First-principles data

Within PBEsol, a neutral sodium vacancy in monoclinic Bi2LaLi2Na [C2/m, #12] (24-atom cell, chemical potentials of the pure elements) is found to have a formation energy of 1.0 eV.

A neutral lanthanum vacancy (12-fold site) in monoclinic Ga2La2Ni3 [P2_1/m, #11] (28-atom cell, chemical potentials of the pure elements) was studied in optPBE-vdW (remark: doubtful: it includes the strain energy of another functional's geometry), where its formation energy equals 2.4 eV.

A neutral Sc vacancy (site 1 of 3) in Sc3As2 [Pnma] (40-atom cell, As-rich) was studied in PET-OMat-S (machine-learned potential), where its formation energy equals 0.3 eV.

A neutral carbon vacancy (next to 4 Nb and 2 Ti) in monoclinic C2N6Nb3Ti5 [Pm, #6] (32-atom cell, chemical potentials of the pure elements) was studied in SevenNet-l3i5 (machine-learned potential), where its formation energy equals 0.8 eV.

A neutral palladium vacancy (5-fold site) in tetragonal Pd5Sn7 [I4mm, #107] (36-atom host supercell, Sn-rich regime) was studied in PBEsol, where its formation energy equals 0.0 eV.

Within HSE06, a neutral Sr vacancy in SrMgRh4 [F-43m] (24-atom cell, from the pure elements) (remark: doubtful: it includes the strain energy of another functional's geometry) is found to have a formation energy of 2.5 eV.

Within r2SCAN, a neutral selenium antisite on the sulfur site (site 1 of 3) in rhombohedral ordered Hg0.4Zn0.6S0.6Se0.4 [R3m, #160] (40-atom cell, chemical potentials of the pure elements) is found to have a formation energy of 0.1 eV.

A neutral scandium vacancy (site 1 of 4) in monoclinic Al3N7Sc4 [Cm, #8] (42-atom cell, chemical potentials of the pure elements) was studied in r2SCAN+D3(BJ)-ATM, where its formation energy equals 9.6 eV.

Within PBEsol, a neutral nickel vacancy in orthorhombic AsNi2Y5 [Fmmm, #69] (32-atom cell, chemical potentials of the pure elements) is found to have a formation energy of 1.6 eV.

Within PBEsol, a neutral tellurium antisite on the indium site (site 2 of 2) in monoclinic ordered In0.6Ga0.4Te [C2/m, #12] (30-atom cell, chemical potentials of the pure elements) is found to have a formation energy of 0.8 eV.

A neutral silver antisite on the rhodium site in tetragonal AgRh2Zn3 [P4/mmm, #123] (24-atom cell, chemical potentials of the pure elements) was studied in vdW-DF-cx (remark: doubtful: it includes the strain energy of another functional's geometry), where its formation energy equals 0.6 eV.

A neutral Mg-on-Ag antisite in BaMg6Ag2 [P4/mmm] (36-atom cell, from the pure elements) was studied in optB88-vdW (remark: doubtful: it includes the strain energy of another functional's geometry), where its formation energy equals 0.6 eV.

Within r2SCAN, a neutral tungsten antisite on the tantalum site (12-fold site) in orthorhombic NbTa2W5 [Pmm2, #25] (32-atom cell, chemical potentials of the pure elements) is found to have a formation energy of -0.1 eV.

A neutral iron antisite on the molybdenum site in trigonal CsFeMo2O8 [P-3, #147] (36-atom cell, chemical potentials of the pure elements) was studied in PBEsol (remark: not the ground state), where its formation energy equals 4.8 eV.

Within vdW-DF3-opt2, a neutral Cu interstitial in Ba3In2O5Se [P4/mmm] (33-atom cell, from the pure elements) (remark: doubtful: it includes the strain energy of another functional's geometry) is found to have a formation energy of 2.2 eV.

A neutral native arsenic interstitial in trigonal AsIn6N5 [P31m, #157] (36-atom cell, chemical potentials of the pure elements) was studied in r2SCAN, where its formation energy equals 3.7 eV.